Computed values

According to r2SCAN+rVV10, the (210) surface of In8As7NS32 [P-4] has a surface energy σ of 0.4 J m-2. At the r²SCAN level, BaZn2(AsO4)2 [P2_1/c] shows a ΔH_f of -1.9 eV per atom. At the r2SCAN+rVV10 level, Zr2PTe2 [P-3m1] shows a net magnetic moment μ of 0.0 μB per atom. At the r²SCAN level, Nb4ZnC3 [P63/mmc] shows a bulk modulus K of 219 GPa. According to r²SCAN, MoMn2FeSn8 [P422] has an average volume per atom of 21 Å3/atom. According to r²SCAN, the (310) surface of Be15PtSe16 [C2/m] (remark: perhaps lowered by a distortion) has a surface energy σ of 0.1 J m-2. At the r²SCAN level, TaVMo2B4 [Pm] shows a shear modulus μ of 216 GPa and a modulus of elasticity in tension of 524 GPa. At the r2SCAN+rVV10 level, PbCdI4(123) surface [I4_1/a] shows a surface energy σ of 0.2 J m-2. According to HSE, inverse trirutile Cr2WO6 [P4_2/mnm] has a computed band-gap energy of 2.8 eV. At the r²SCAN level, ThCu2P2 [P-3m1] shows a calculated density of 7.75 g/cm3, a formation energy with respect to competing phases of 27 meV/atom and a cohesive energy (E_coh) of 4.98 eV per atom. According to vdW-DF-cx, PbBi2O4 [C2] has a computed band-gap energy of 1.1 eV. At the r²SCAN level, Ba3Y2Zr2Si16N28 [Cmm2] shows a calculated density of 4.42 g/cm3, a formation energy with respect to competing phases of 81 meV/atom and a cohesive energy (E_coh) of 5.97 eV per atom.